First-principles data

We ran PBE on TaNb3As2Bi2 (space group Cm) and found that its average volume per atom is 21 Å³/atom. We ran PBEsol on ordered Hf₀.₅Zr₀.₅SiO₄ (space group I4̄m2, no. 119) (at 6 GPa) and found that its volumetric strain is -2.505 %. We ran MACE-MPA-0 (machine-learned potential) on ordered AlP₀.₂₅Sb₀.₂₅As₀.₅ (space group I4̄, no. 82) ((110)-plane biaxial strain: +2.4%) and found that its average volume per atom is 25 Å³/atom. When Cd1 Cl4 Cu1 (space group I4̄, no. 82) is calculated with PBE, the formation enthalpy is -0.8 eV per atom. We ran SevenNet-l3i5 (machine-learned potential) on Al1 Lu1 O8 Ta2 (space group P2, no. 3) and found that its average volume per atom is 12 Å³/atom. We ran SevenNet-l3i5 (machine-learned potential) on F1 Nb4 O5 Tl1 (space group P4/mmm, no. 123) and found that its c44 is 31.71 GPa, its polycrystalline Poisson's ratio ν (Hill average) is 0.281, its isotropic aggregate VP is 5.219 km/s, its polycrystalline transverse sound velocity is 2.880 km/s and its ΘD (elastic) is 396.4 K. We ran WC on a two-dimensional (2D) nanosheet of ordered In₀.₅Ga₀.₅S (biaxially strained in plane by -2%) (remark: doubtful) and found that its hole effective mass (harmonic mean over directions) is 3.239 mₑ. When Al3 As2 B1 Sb2 (space group Amm2, no. 38) is calculated with r²SCAN+D3(BJ) (remark: without LO-TO splitting), the highest phonon wavenumber at q = 0 (without LO–TO splitting) is 504 cm⁻¹. When Fe3Co6InAl2 (space group Immm) is calculated with PBEsol, the magnetization M is 1.2 μB/atom. When a two-dimensional (2D) nanosheet of Ge1 Se1 (biaxially strained in plane by +6%) is calculated with PBEsol (remark: doubtful), the hole effective mass (harmonic mean over directions) is 0.449 mₑ. When MgHgSe2 (space group P3m1) (-2.25% uniaxial strain along [1-100]) is calculated with PBEsol (remark: without LO-TO splitting), the highest phonon wavenumber at q = 0 (without LO–TO splitting) is 274 cm⁻¹. We ran r²SCAN+D3(BJ) on ordered InSe₀.₇₅S₀.₂₅ (space group R3m, no. 160) (at 4 GPa) and found that its electron effective mass is 0.11 mₑ. When PbSi2C3 (space group P63mc) (-1.5% biaxial strain in the (11-20) plane) is calculated with PBEsol, the lattice strain perpendicular to the (112̄0) planes is 0.726 %. When Co3 Fe2 Mn3 (space group R3̄m, no. 166) is calculated with PW91, the magnetization M is 2.0 μB/atom. We ran PBEsol on a sheet of Al2SeS (-0.75% biaxial strain in its plane) and found that its mean distance to the closest neighbouring atom is 2.375 angstrom, its thickness between the outermost atoms is 4.871 angstrom, its minimum distance from S to its nearest neighbors is 2.331 angstrom and its distance from S to its farthest first-shell neighbor is 2.331 angstrom. When a two-dimensional (2D) nanosheet of Mo1 Te2 is calculated with MS2, the E_vac − E_VBM is 5.0 eV.